Calculated properties

Compound, Space group, Functional, Result
ordered Mo0.5W0.5O3, "P4mm, No. 99", DFT (PBEsol), max. Γ phonon freq. (computed cell) 1016 1/cm
InGaTeSe, "Ima2, No. 46", PET-OMAD-S (machine-learned potential), max. Γ phonon freq. (computed cell) 245.3 1/cm
Si3GeO8, P1, r2SCAN+D3(BJ)-ATM, max. Γ phonon freq. (computed cell) 1194 1/cm; ΔH_mix relative to SiO2 (P1) and GeO2 (P1) 4.295 meV atom⁻¹
InGaPAs, "Pmc21, No. 26", DFT (r2SCAN), max. Γ phonon freq. (computed cell) 357.3 1/cm
Hg2SeS, P-4m2, revPBE, max. Γ phonon freq. (computed cell) 242.5 1/cm; ΔH_mix relative to HgS (F-43m) and HgSe (F-43m) 4.926 meV atom⁻¹
NaPb2ReO6, Fm-3m, DFT (PBEsol), max. Γ phonon freq. (computed cell) 850.4 1/cm
LuScAu2Sn2, P-4m2, r2SCAN+rVV10, max. Γ phonon freq. (computed cell) 228.6 1/cm; ΔH_mix relative to ScAuSn (F-43m) and LuAuSn (F-43m) 3.323 meV atom⁻¹
CuPt-ordered GaP0.5As0.5, -, DFT-LDA, max. Γ phonon freq. (computed cell) 379.0 1/cm
Na8Ti3SnO12, "C2, No. 5", DFT (PBEsol), max. Γ phonon freq. (computed cell) 627.4 1/cm
Y2ScInF12, "I-42m, No. 121", DFT (PBEsol), max. Γ phonon freq. (computed cell) 651.1 1/cm
Al4PSb3, Pmm2, DFT (PBEsol), max. Γ phonon freq. (computed cell) 393.5 1/cm
Si4SnGe3, P-43m, DFT (PBEsol), max. Γ phonon freq. (computed cell) 389.2 1/cm; ΔH_mix relative to SiSn (F-43m) and SiGe (F-43m) 28.41 meV atom⁻¹
Li4C2PN3, "Amm2, No. 38", PET-OMat-S (machine-learned potential), max. Γ phonon freq. (computed cell) 1982 1/cm; ΔH_mix relative to Li2CN2 (I4/mmm) and Li2CP2 (I4/mmm) 52.08 meV atom⁻¹
In2Al2AsSb3, "Amm2, No. 38", PBE+D3(BJ), max. Γ phonon freq. (computed cell) 327.8 1/cm
RbAlF4, "P4/mbm, No. 127", PET-MAD-S 1.6 (machine-learned potential), max. Γ phonon freq. (computed cell) 675.8 1/cm
ordered CdTe0.5Se0.5, "P-4m2, No. 115", bond-order (force field), max. Γ phonon freq. (computed cell) 218.4 1/cm; ΔH_mix relative to CdTe (F-43m) and CdSe (F-43m) 8.488 meV atom⁻¹
CdCN2, "C2/m, No. 12", DFT (PBEsol), max. Γ phonon freq. (computed cell) 2042 1/cm
SnSiGe2, Cm, GFN1-xTB (tight binding), max. Γ phonon freq. (computed cell) 357.1 1/cm; ΔH_mix relative to SiGe (P63mc) and SnGe (P63mc) -46.79 meV atom⁻¹
Y2O2Se, "I4/mmm, No. 139", MACE-MPA-0 (machine-learned potential), max. Γ phonon freq. (computed cell) 571.2 1/cm
zinc-blende AlP, "F-43m, No. 216", GFN1-xTB (tight binding), max. Γ phonon freq. (computed cell) 368.5 1/cm
rock-salt AgI, -, GFN1-xTB (tight binding), max. Γ phonon freq. (computed cell) 117.5 1/cm
CdHg3Sb4S8Cl4, Pm, PET-OMat-S+D3(BJ) (machine-learned potential), max. Γ phonon freq. (computed cell) 339.2 1/cm; ΔH_mix relative to CdSbS2Cl (Pnma) and HgSbS2Cl (Pnma) 1.730 meV atom⁻¹
YScAl2N4, "I-4m2, No. 119", MACE-MPA-0+D3(BJ) (machine-learned potential), max. Γ phonon freq. (computed cell) 656.6 1/cm
InGaO3, "R3c, No. 161", DFT (PBEsol), max. Γ phonon freq. (computed cell) 631.2 1/cm; ΔH_mix relative to In2O3 (R-3c) and Ga2O3 (R-3c) 21.30 meV atom⁻¹
FeGe2TaO6, "Fm-3m, No. 225", SevenNet-l3i5 (machine-learned potential), max. Γ phonon freq. (computed cell) 888.8 1/cm
ordered Mg0.75Zn0.25O, "Pm-3m, No. 221", DFT (PBE), max. Γ phonon freq. (computed cell) 499.5 1/cm; ΔH_mix relative to MgO (Fm-3m) and ZnO (Fm-3m) -4.715 meV atom⁻¹
Hf2PbSi3N8, "C2, No. 5", PET-MAD-S 1.6 (machine-learned potential), max. Γ phonon freq. (computed cell) 941.2 1/cm
Zn3CdTe4, P-43m, DFT-LDA, max. Γ phonon freq. (computed cell) 184.6 1/cm; ΔH_mix relative to CdTe (F-43m) and ZnTe (F-43m) 10.03 meV atom⁻¹
BiTaO4, "Cmmm, No. 65", DFT (PBE), max. Γ phonon freq. (computed cell) 741.3 1/cm
K2Al2ZrO6, "R-3m, No. 166", MACE-MPA-0 (machine-learned potential), max. Γ phonon freq. (computed cell) 864.9 1/cm
Si2GeC, P-4m2, PET-MAD-S 1.6 (machine-learned potential), max. Γ phonon freq. (computed cell) 650.7 1/cm
Ga2O3, R-3, DFT (PBE), max. Γ phonon freq. (computed cell) 635.0 1/cm